First-principles data

compound	space group	case	theory	remark	result
ordered Mg0.5Zn0.5O	No. 129	substitutional copper impurity at the zinc site (CuZn), 1 of 8 replaced	PBEsol+U	-	total spin magnetic moment of the cell 0.999 Bohr magnetons; largest local magnetic moment (spin contribution) 0.685 Bohr magnetons
BaMnO3	R3m	neutral Mn vacancy (site 3 of 3), 30-atom cell	r2SCAN+rVV10	-	total spin magnetic moment of the cell 5 Bohr magnetons; largest local magnetic moment (spin contribution) 2.546 Bohr magnetons
Hg2ZnSeTe2	No. 156	neutral selenium-on-mercury antisite defect (SeHg) (next to 4 Te), calculated in a cell of 24 atoms	optB88-vdW	-	total spin magnetic moment of the cell 2.004 Bohr magnetons; largest local magnetic moment (spin contribution) 0.470 Bohr magnetons
MnC4N6 (manganese dicyanamide)	No. 136	substitutional boron impurity at the carbon site (BC), doped with 6.25% boron	vdW-DF2	not the ground state	total spin magnetic moment of the cell 19 Bohr magnetons; largest local magnetic moment (spin contribution) 4.432 Bohr magnetons
AmOCl (americium oxychloride)	No. 129	neutral vacant oxygen site (VO), calculated in a cell of 24 atoms	HSE12	-	total spin magnetic moment of the cell 50 Bohr magnetons; largest local magnetic moment (spin contribution) 5.476 Bohr magnetons
KN2O2SF5	No. 11	substitutional hydrogen impurity at the oxygen site (HO) (2-fold site), 1 of 8 replaced	r2SCAN+rVV10	-	total spin magnetic moment of the cell 1 Bohr magnetons; largest local magnetic moment (spin contribution) 0.312 Bohr magnetons
Ca2NiN2	I4/mmm	In substituting for Ni, 1 in 6	PBEsol+SOC	doubtful	total spin magnetic moment of the cell 1.059 Bohr magnetons
LaFe2Si	No. 160	neutral silicon-on-iron antisite defect (SiFe) (site 1 of 2), calculated in a cell of 32 atoms	MGGAC	doubtful	total spin magnetic moment of the cell 29.95 Bohr magnetons
Cs2LiYI6	No. 225	neutral yttrium-on-lithium antisite defect (YLi), calculated in a cell of 40 atoms	mTASK	-	total spin magnetic moment of the cell 2 Bohr magnetons; largest local magnetic moment (spin contribution) 0.701 Bohr magnetons
Mg2AgInS4	I-42m	Bi substituting for Mg, 1 in 10	r2SCAN+rVV10	doubtful: the moment doesn't fit the electron count, so bands are partly filled on this k-mesh	total spin magnetic moment of the cell 0.750 Bohr magnetons; largest local magnetic moment (spin contribution) 0.193 Bohr magnetons
HfGeO4 (hafnium germanate)	No. 65	neutral vacant germanium site (VGe), calculated in a cell of 24 atoms	DFT-PBEsol	-	total spin magnetic moment of the cell 4 Bohr magnetons; largest local magnetic moment (spin contribution) 0.825 Bohr magnetons
Ca3Mg2Cu2P4	No. 164	neutral vacant phosphorus site (VP) (7-fold site), calculated in a cell of 33 atoms	B1WC	doubtful	total spin magnetic moment of the cell 0.500 Bohr magnetons; largest local magnetic moment (spin contribution) 0.017 Bohr magnetons